First-principles data

reaction Ir(acac)2* + O* → Ir(acac)* + CH3C(O)2CHC(CH3)O* on Ir(211), acac: acetylacetonate by harmonic transition-state theory on RPBE//rev-vdW-DF2 (remark: the barrier may be far too high, as the path may not begin at the reactant's lowest pose) => log10(kf/s⁻¹) at 200 °C, per site at unit coverages -15.0, log10(kf/s⁻¹) at 300 °C, per site at unit coverages -10.2, log10(kf/s⁻¹) at 400 °C, per site at unit coverages -6.8, log10 kb (s⁻¹ per site, unit coverages) at 300 °C -3.6
wurtzite AlN with Sc on 50% of the cation sites, with the dopants confined to every second basal plane, stress-free, Al24Sc24N48 cell, single domain by GGA-PBEsol => piezoelectric strain coefficient d31 -12.4 pm/V, piezoelectric strain coefficient d15 -4.0 pm/V
the (221)[1-10] symmetric tilt grain boundary in rutile TiO2 by r2SCAN meta-GGA (remark: may depend on the cell's size) => distance from the centre of the largest interstitial void to the nearest atomic nucleus 2.26 Å
amorphous In-Ga-Zn-O (In:Ga:Zn = 1:2:1), O atom (bonded to 1 In and 2 Ga; 2.61 Å from the defect) at an O vacancy holding one H (charge -1; as H on metal; the missing O was bonded to 1 In, 2 Ga and 1 Zn; nearest metals Ga at 1.8 Å, In at 2.0 Å, In at 2.2 Å, Zn at 2.5 Å and In at 3.2 Å) by r2SCAN meta-GGA (remark: not checked against measurements; a learned potential made the glass; the structure isn't a minimum in HSE06; metals trap two of the electrons, and in HSE06 such forms are almost never as stable as charge +1; without the cell's charged background, about 0.2 eV higher per unit of positive charge; with the core hole its sign may differ) => ΔEB(O 1s, initial state) with respect to the pristine-film O average -0.20 eV, initial-state O 1s core-level shift (CLS) from the same atom's binding energy in the pristine structure -0.01 eV
unsupported (001) nanosheet comprising 8 cationic layers of t-HfO2 (P42/nmc), indexing cell 3.6 Å × 3.6 Å × 5.2 Å, H2O uptake of 2 per 25 Å² per side by one-shot HSE06 on r2SCAN+rVV10 orbitals and geometries (remark: not checked against measurements; it may have no barrier to the lower form; sensitive to the arrangement of H; only metastable; the k-mesh can miss a band edge) => average ionization potential of the two surfaces 7.29 eV, electron affinity E_vac − EC (avg. of both sides) 1.21 eV, computed band gap (counting any surface states) 6.08 eV
non-crystalline InGaZnO4, nearest metal to an H on metal at an O vacancy holding two H (charge +2) by r2SCAN meta-GGA (remark: such values missed their lab check, which had only other elements; a learned potential made the glass; some sites aren't minima in HSE06) => average magnitude of C_Q = e²qQ/h for ¹¹⁵In over 4 sites where the species is In 311 MHz, smallest ¹¹⁵In NMR quadrupolar coupling magnitude C_Q among 4 sites where the atom in question is indium 137 MHz, highest absolute value of C_Q(¹¹⁵In) across 4 sites occupied by indium 527 MHz, ¹¹⁵In NQCC (C_Q) magnitude scatter (1σ, N = 4 In sites) 190 MHz
clean (0001) facet of Ru, reaction HfCp2Me2 → Hf(C5H5)Me2* + C5H5* (HfCp2Me2 = bis(cyclopentadienyl)dimethylhafnium), A = 1.01 nm², P = 10 Pa by transition-state theory on optB88-vdW//r2SCAN+rVV10 (remark: r2SCAN+rVV10 missed its lab check on sticking probabilities; a higher saddle may lie on the way; crowded by its periodic images) => log10 of the net turnover frequency in s⁻¹ at 150 °C, neglecting competing reactions 4.1, log10 of the net turnover frequency in s⁻¹ at 250 °C, neglecting competing reactions 4.1, log10 of the net turnover frequency in s⁻¹ at 350 °C, neglecting competing reactions 4.1, log10 of the net turnover frequency in s⁻¹ at 450 °C, neglecting competing reactions 4.0
one iodine atom incorporated on the titanium sublattice of Al3Ti at 4.0 Å below the aluminum-terminated (110) face, off-site relaxation of I by RPBE on rescaled rev-vdW-DF2 geometries (remark: the same calculation in rev-vdW-DF2 missed its lab check on pure metals; a host atom moved far off its site) => ΔE for host + HI(g) → host with I replacing one Ti + ½ H2(g) + Ti(s) 3.93 eV
O-doped rock-salt (Fm3̄m) Ga0.75Sc0.25N with 12.5% O on the anion sublattice and 4.17% charge-compensating vacancies on the cation sublattice, cell and ions relaxed to zero stress, single Ga34Sc12N42O6 SQS cell by DFT-LDA (remark: the same calculation in r2SCAN+rVV10 missed its lab check) => energy relative to the wurtzite phase 356.4 meV per formula unit
Gd-doped wurtzite GaN with Gd on 16.7% of cation sites, (0001) film, εxx = εyy = -2%, single SQS cell (Ga40Gd8N48) by r2SCAN+rVV10 (remark: not checked against measurements) => a-axis length 3.224 Å, lattice constant c 5.349 Å
aqueous cleavage of the Si-H bond of Si(SiH3)3-H (a cluster model of silicon) by HF with acetic acid, 3 more waters included explicitly, 1 mol dm⁻³ etchant with its components already associated, proceeds directly with no adduct by ωB97M-V/C-PCM//B3LYP-D4 (remark: this method missed its lab check) => G(reactant complex) − G(separated reactants) at 25 °C 33.5 kJ/mol, transition-state Gibbs energy with respect to the separated reactants at 25 °C (Si-F bond forming, Si-H bond breaking, 5 hydrogen transfers) 99.5 kJ/mol, Gibbs free energy of the product complex relative to the separated reactants at 25 °C -18.7 kJ/mol
Si-I, fluorine interstitial defect (F_{i}), chemical potentials referenced to the elemental phases by rev-vdW-DF2 with HSE06 band edges (remark: a lower state may be missing; not checked against measurements) => formation energy with the Fermi level at midgap -1.71 eV, most stable charge state with the Fermi level at midgap 1 e
MgO in the rock-salt structure with Be occupying 2 of the 16 Mg sites in the cell, one quasi-random cell, (111) film clamped to the lattice of NbN, space group P1, pseudocubic axes a ≤ b ≤ c by r2SCAN+rVV10 (remark: this method missed its lab check; r2SCAN+rVV10 missed a lab check of how strain shifts anatase's soft mode) => frequency of the soft mode polarized along a 389 cm-1, soft phonon frequency for polarization along b 368 cm-1, soft phonon frequency for polarization along c 302 cm-1, relative contribution of the soft mode to the lattice dielectric constant along a 0.07, fraction of the b-axis ionic permittivity due to the soft mode 0.09, fraction of the c-axis ionic permittivity due to the soft mode 0.13
TiN [Fm-3m], Ag migration by the vacancy mechanism, on N's site, paired with a vacancy of N by optB86b-vdW on r2SCAN geometries (remark: not checked against measurements; activation energies built on it missed their lab check) => barrier to long-range 3D migration 3.50 eV, energy of the highest solute–vacancy exchange transition state above the lowest-energy solute–vacancy pair 2.01 eV
oxygen vacancy with incorporated sulfur near the interface between amorphous HfO2 and the amorphous In3GaZn2O8 beneath it, distance from interface 1 into the amorphous HfO2: 0.1 Å by HISS (remark: one site in one model; a lower structure may be missing; includes a wider rearrangement of the stack; not checked against measurements) => passivation reaction energy (negative if exothermic) exchanging atoms with orthorhombic S8 (Fermi level at mid-gap of amorphous In3GaZn2O8) 0.87 eV, passivation reaction energy (negative if exothermic) from H2S, releasing H2, Fermi level at mid-gap of amorphous In3GaZn2O8 1.37 eV
gas-phase reaction W(CO)5(CNMe) → W(CO)4(CNMe) + CO, CNMe: methyl isocyanide by a collision-limit estimate on CCSD(T)//PBE0-D3(BJ) (remark: not checked against measurements) => upper-bound log10 k(p→∞) at 200 °C, with k in s⁻¹ -0.5, upper-bound log10 k(p→∞) at 300 °C, with k in s⁻¹ 3.0, upper-bound log10 k(p→∞) at 400 °C, with k in s⁻¹ 5.4
amorphous RuO2 film on Ru(0001) bearing 3.8 OH/nm² (model of the native oxide on Ru), reaction MoCl5 → MoCl4* + Cl* at a full inhibitor layer of acetic acid (bound by AcOH + OH* → C2H3O2* + H2O; 3.8 per nm²), less one molecule per cell,, 1.57 nm² supercell by optB88-vdW//r2SCAN+rVV10 (remark: not checked against measurements; its electronic state is in doubt; one patch of a glass that a learned potential made; the reference layer relaxed to a lower form) => ETS relative to the separated reactants -1.54 eV, activation barrier from the adsorbed state 0.30 eV, inhibitor-induced shift in transition-state energy (inhibited minus uninhibited surface, each at its best site) 0.45 eV, reaction energy from the separated reactants to the adsorbed products -1.87 eV
polar orthorhombic (Pca21) Hf0.5Zr0.5O2 with Ga on 6.25% of the cation sites and Ta on 6.25% of the cation sites, stress-free, one quasi-random Hf14Zr14Ga2Ta2O64 cell, uniform polarization reversal with oxygen crossing the cation planes, through Pbcm by HSE06 on r2SCAN+rVV10 geometries => computed band gap (at the transition state) 5.31 eV
Al [Fm-3m], free-standing (111) nanofilm (thickness 0.23 nm), thickness 1 ML, temperature 300 K, current direction [10-1] by PBEsol on rescaled r2SCAN geometries (remark: not checked against measurements) => ballistic conductance per unit width G/W 6.44 G₀/nm, conductance per unit cross-section in the ballistic limit 2.15 ×10¹⁵ S/m², Sharvin conductance per unit area relative to the bulk value 1.48, conductivity relative to bulk at the same constant relaxation time 1.33
Al-doped Σ11 (332)[1-10] symmetric tilt grain boundary in fcc Cu, one Cu atom replaced by solute per 1.20 nm² of GB, 1.4 Å from the boundary plane by r2SCAN meta-GGA (remark: this method missed its lab check) => ΔE_seg (bulk Cu substitutional reference, negative = exothermic segregation) -0.03 eV
zircon-type HfSiO4, vacant hafnium site (VHf), M_tot = 0 μ_B at q = -2, M_tot = 1 μ_B at q = -3 by r2SCAN meta-GGA (remark: a lower electronic state was found; one charge is never the lowest (negative U); less sure for a partly filled level; the carrier changes its orbital on the way; one vibration describes it poorly; from an extrapolated curve; such barriers missed their lab check, and real ones can be far lower) => classical hole-capture energy barrier from the crossing of the configuration-coordinate curves, initial charge -3 0.12 eV
gas-phase electron-impact dissociative ionization SO2H2 + e⁻ → H⁺ + HSO2 + 2e⁻ by ωB97M-V//ωB97X-D3(BJ) (remark: not checked against measurements) => thermochemical threshold at 0 K 16.38 eV
B in place of one Si atom in the top plane of the Si-terminated ZrSi2(021) surface, axes c < a < b by RPBE on rescaled rev-vdW-DF2 geometries (remark: the same calculation in rev-vdW-DF2 missed its lab check on pure metals) => substitution energy of B for Si (B referenced to gas-phase BH3 minus 3/2 H2, Si to solid Si) 0.37 eV, seg. energy (ref. like site at depth 5.6 Å, negative favors this site) 0.61 eV
2H-AlN, vacancy on the N sublattice, defect charge +3, conc. 1E20 cm-3, w/o free-carrier scattering, directional avg. by PBEsol (partly with r2SCAN force constants) + T-matrix and Boltzmann transport (remark: the same calculation in r2SCAN missed its lab check on dopants that give free carriers; the defect's scattering is probably a little low; a lower structure may have been missed; this charge state may not be the stable one) => phonon thermal conductivity at 200 K 180 W/(m K), phonon thermal conductivity at 400 K 98.9 W/(m K), phonon thermal conductivity at 600 K 71.4 W/(m K)